{"compound": "Na2Li2ZrO4", "space_group": "C2/m", "method": "GGA-PBEsol", "elastic Debye temperature [K]": 525.4}
{"compound": "LiK2BiCl6", "space_group": "R3", "method": "GGA-PBEsol", "elastic Debye temperature [K]": 161.9}